Calculated properties

r²SCAN run on Cr2GeC MAX phase in P63/mmc finished: permittivity at 633 nm (ε1) = 3.6, permittivity at 633 nm (ε2) = 22
r²SCAN run on YPdAgAu in F-43m finished: permittivity at 633 nm (ε1) = -9.4, permittivity at 633 nm (ε2) = 3.4
r²SCAN run on Ru4Al3Si in P4/mmm finished: permittivity at 633 nm (ε1) = -0.43, permittivity at 633 nm (ε2) = 3.7
r²SCAN+rVV10 run on Ba2Pd3SnSb4 in No. 115 finished: permittivity at 633 nm (ε1) = 1.8, permittivity at 633 nm (ε2) = 14
r²SCAN run on La6In5Al in No. 71 finished: permittivity at 633 nm (ε1) = -1.8, permittivity at 633 nm (ε2) = 21
r²SCAN run on La2NiAl6Si4 in No. 166 finished: permittivity at 633 nm (ε1) = 4.8, permittivity at 633 nm (ε2) = 19
r²SCAN run on CsCl-type TmCd in No. 221 finished: permittivity at 633 nm (ε1) = -0.81, permittivity at 633 nm (ε2) = 17
r²SCAN run on ZrTiAuIn in No. 99 finished: permittivity at 633 nm (ε1) = 0.51, permittivity at 633 nm (ε2) = 15